Simulation summary

Q: What does r²SCAN+rVV10 give for zinc blende-type BAs(110) covered by Sb(0001) (remark: this method failed its lab check)?
A: The work of interfacial separation per unit area is 0.34 J/m^2, the work of adhesion W_ad (at most 2γ_metal) is 0.34 J/m^2 and the contact angle is 83 °.

Task: estimate the r²SCAN+rVV10 result for tetragonal BaZrN2(001)/cubic LiF(100).
Answer: interface separation energy 0.50 J/m^2, smallest cross-interface atomic separation 2.18 Å and interface dipole Δ -1.29 eV

Q: What does r²SCAN+rVV10 give for hexagonal NbAu2(11-20)/tetragonal Cu2CdSiTe4(001) (remark: this method failed a lab check: work of separation)?
A: The interface separation energy is 1.48 J/m^2.

Q: What does r²SCAN+rVV10 give for F-43m CuI(110) on P21/c As2Se3(010)?
A: The interface separation energy is 0.31 J/m^2, the smallest cross-interface atomic separation is 2.39 Å and the interface dipole Δ is 0.43 eV.